Calculated properties

r2SCAN gives the V_{Si}–Te_{Si} pair in Si a transition level ε(1+/0) measured from the VBM of 0.28 eV, a transition level ε(0/1-) measured from the VBM of 0.70 eV and a transition level ε(1-/2-) measured from the VBM of 0.74 eV.
HSE06 gives the C_{N} defect in AlN in P4₂/mnm a transition level ε(1+/0) measured from the VBM of 0.69 eV, a transition level ε(1+/0) measured down from the CBM of 4.52 eV, a transition level ε(0/1-) measured from the VBM of 1.84 eV and a transition level ε(0/1-) measured down from the CBM of 3.37 eV.
r2SCAN predicts that the Y_{Hf}–N_{O} pair in monoclinic HfO₂ has a transition level ε(4+/3+) measured from the VBM of -0.01 eV.
r2SCAN+rVV10 with HSE06 band edges predicts that Mg on Er's site in CsErCdTe3 in Cmcm (remark: further charges may be stable; 4f levels left out) has a transition level ε(0/1-) measured from the VBM of 0.37 eV and a transition level ε(0/1-) measured down from the CBM of 1.83 eV.
HSE06 predicts that the Se_{S}–F_{S} pair in 2H-MoS₂ in P6₃/mmc (remark: F_S–Se_S(0) has its parts in two layers; F_S–Se_S(-1) has its parts in two layers) has a transition level ε(0/1-) measured from the VBM of 1.34 eV and a transition level ε(0/1-) measured down from the CBM of 0.10 eV.
r2SCAN+rVV10 with HSE06 band edges predicts that Al on Zn's site in MgZnTe2 in I-42d (remark: further charges may be stable) has a transition level ε(1+/1-) measured from the VBM of 2.40 eV and a transition level ε(1+/1-) measured down from the CBM of 0.40 eV.
Experimentally, SiC (4H, P63mc) has a defect level above the valence band of 285 meV (for B, acceptor). Experimentally, SiC (6H, P63mc) has a defect level above the valence band of 0.27 eV (for B, acceptor, hexagonal site). DD-RSH-CAM predicts that B on Si's site in 8H-SiC in P63mc (site 2b at 1/3 2/3 0.75) (remark: further charges may be stable) has a transition level ε(0/1-) measured from the VBM of 0.76 eV and a transition level ε(0/1-) measured down from the CBM of 2.12 eV.
HSE06 gives the Al_{Zn} defect in ordered Cd₀.₂Zn₀.₈Se in I-4m2 (site 4e at 0 0 0.39) a transition level ε(1+/0) measured from the VBM of 2.09 eV and a transition level ε(1+/0) measured down from the CBM of 0.02 eV.
DD-RSH-CAM predicts that the Zr_{Sc} defect in ScEr₃K₄O₈ in R-3m (remark: further charges may be stable; 4f levels left out) has a transition level ε(1+/0) measured from the VBM of 6.34 eV and a transition level ε(1+/0) measured down from the CBM of 0.97 eV.
r2SCAN with HSE06 band edges gives Be on Ti's site in anatase TiO2 in I41/amd (remark: further charges may be stable) a transition level ε(3+/2+) measured from the VBM of 0.73 eV, a transition level ε(3+/2+) measured down from the CBM of 2.91 eV, a transition level ε(2+/1+) measured from the VBM of 1.02 eV, a transition level ε(2+/1+) measured down from the CBM of 2.62 eV, a transition level ε(1+/2-) measured from the VBM of 1.47 eV and a transition level ε(1+/2-) measured down from the CBM of 2.17 eV.
r2SCAN with HSE06 band edges predicts that Sr on Cs's site in Cs3ZnH5 in I4/mcm (site 8h at 0.18 0.68 0) has a transition level ε(1+/0) measured from the VBM of 3.61 eV and a transition level ε(1+/0) measured down from the CBM of 0.10 eV.
PBE0 predicts that the V_{N}–O_{N} pair in Si₂N₂O in Cmc2₁ (remark: O_N–v_N(-4) may not be converged; at or just beyond a band edge in HSE06) has a transition level ε(2-/4-) measured from the VBM of 7.17 eV and a transition level ε(2-/4-) measured down from the CBM of 0.19 eV.
HSE06 gives the Co_{Li} defect in LiVO₅Te in P2₁2₁2₁ (remark: further charges may be stable) a transition level ε(4+/1+) measured from the VBM of 0.88 eV, a transition level ε(4+/1+) measured down from the CBM of 3.14 eV, a transition level ε(1+/0) measured from the VBM of 2.39 eV and a transition level ε(1+/0) measured down from the CBM of 1.63 eV.
HSE06 gives the V_{O} defect in Li₄CaB₁₀O₂₀H₄ in Pnc2 (site 4c at 0.39 0.09 0.06) (remark: further charges may be stable) a transition level ε(2+/0) measured from the VBM of 3.18 eV and a transition level ε(2+/0) measured down from the CBM of 3.68 eV.
r2SCAN with HSE06 band edges gives the Oᵢ defect in NbLi₃O₄ in I-43m a transition level ε(2+/1+) measured from the VBM of 0.85 eV, a transition level ε(2+/1+) measured down from the CBM of 4.66 eV, a transition level ε(1+/0) measured from the VBM of 1.23 eV, a transition level ε(1+/0) measured down from the CBM of 4.29 eV, a transition level ε(0/2-) measured from the VBM of 3.52 eV and a transition level ε(0/2-) measured down from the CBM of 2.00 eV.
r2SCAN with HSE06 band edges predicts that interstitial Sc in SrSc2S4 in Pnma (remark: further charges may be stable) has a transition level ε(3+/2+) measured from the VBM of 1.45 eV, a transition level ε(3+/2+) measured down from the CBM of 0.88 eV, a transition level ε(2+/1+) measured from the VBM of 2.07 eV and a transition level ε(2+/1+) measured down from the CBM of 0.26 eV.